First-principles data

Calculations on ordered Na<sub>0.5</sub>Li<sub>0.5</sub>C (Imm2, No. 44) (+2% isotropic strain within the (010) plane) with PBE+D4 yield a mean atomic volume of 15.7 Å³ per atom.

Calculations on ordered In<sub>0.4</sub>Al<sub>0.6</sub>As (C2, No. 5) (-1% isotropic strain within the (001) plane) with DFT (PBE) yield a d<sub>max</sub> from Al to its first coordination shell of 2.487 Å and an ε<sub>⊥</sub> (normal to the (001) plane) of 0.797 %.

With DFT (PBE), we obtain for antiperovskite Ca<sub>3</sub>SnO (-1.5% isotropic strain within the (001) plane) an elastic strain energy of 3.784 meV/atom and a mean in-plane stress σ<sub>∥</sub> (positive = tensile) of -1.895 GPa.

With PET-OMat-S (machine-learned potential), we obtain for ordered ZnGe<sub>0.5</sub>Si<sub>0.5</sub>N<sub>2</sub> (P2<sub>1</sub>, No. 4) (+4.5% (100) biaxial strain, out-of-plane dimension fixed) an elastic strain energy of 53.87 meV/atom and a mean in-plane stress σ<sub>∥</sub> (positive = tensile) of 15.43 GPa.